Calculated properties

Formula  Symmetry  System  Theory  Average nearest-neighbor distance [Å]  z_max − z_min of the slab's atomic positions [Å]  Shortest interatomic distance d_min [Å]
SrAgCrTe3  P21/m  (010) surface, 8.4 Å film  r2SCAN  2.774  7.914  2.612
Pt7ZnSi2  I4/mmm  (100) surface, 3.9 Å film  r2SCAN  2.431  2.283  2.395
Pd4Cu3Ga2  P-3m1  (10-10) surface, 14.5 Å film  r2SCAN  2.507  13.20  2.384
C14 Nb2Ni3Si  -  (10-10) surface, 12.5 Å film  r2SCAN  2.439  11.01  2.310
NiCu3Al  R3m  (11-20) surface, 5.2 Å film  PBEsol  2.409  4.275  2.327
NiAu6Cu5  Immm  (001) surface, 17.9 Å film  r2SCAN  2.649  16.17  2.606
PdZrAs2  P4/nmm  (100) surface, 5.8 Å film  r2SCAN  2.619  4.286  2.463
La8AgCu2  C2/m  (110) surface, 14.8 Å film  r2SCAN  2.942  14.41  2.801
Cd3SnSe4  I-42m  (100) surface, 9.4 Å film  HSE06  2.576  9.388  2.454
ordered Rb0.5K0.5ZnP  P-3m1  (11-20) surface, 10.1 Å film  r2SCAN  2.606  9.216  2.186
PtGe2  Pnnm  (110) surface, 16.9 Å film  r2SCAN  2.500  15.25  2.463
BaScAu  P4/nmm  (100) surface, 14.5 Å film  r2SCAN  2.908  12.64  2.653